Calculated properties

With r²SCAN, we obtain for BeSiP2 [I-42d, #122] a bulk modulus of 100 GPa.